Simulation summary

formula & system & method & remark & Be 1s core-level binding energy shift relative to substitutional Be on the Ga site in charge state -1 [eV] \\
\hline
GaAs & antisite As on the Ga sublattice complexed with a Be dopant on a Ga site (AsGa–BeGa), charge +1, atom: Be with 4 As at 2.27 to 2.34 Å, part of the defect & HSE06 ΔSCF on r2SCAN geometries & such values missed their lab check, which had only other elements; one k-point can split like atoms by about 0.3 eV & 0.54 \\